Simulation summary

Within LDA, AuCuF₆ (R-3) is found to have a volume of 12.6 Å³ per atom.

Zr3PtSe8 (P-3m1) was studied in HSE06+D3(BJ), where its volume equals 22.7 Å³ per atom.

Cu₂SrTe₂ (I4/mmm) (ε_[100] = -2.4%, uniaxial) was studied in PET-MAD-S 1.6+D3(BJ) (machine-learned potential), where its volume equals 23.4 Å³ per atom.

Within PBEsol, L12 Au₃Pt (Pm-3m) is found to have a volume of 16.5 Å³ per atom.

AlCuPdZr (F-43m) was studied in PET-MAD-S 1.6 (machine-learned potential), where its volume equals 15.8 Å³ per atom.

LiScAgGa (I-4m2) was studied in Hartree-Fock+SOC, where its volume equals 18.3 Å³ per atom.

Al₄S₂Se₃Te (P1) was studied in SCAN+rVV10, where its volume equals 25.1 Å³ per atom.

Mg₃STe₂ (Cc) was studied in r2SCAN, where its volume equals 29.6 Å³ per atom.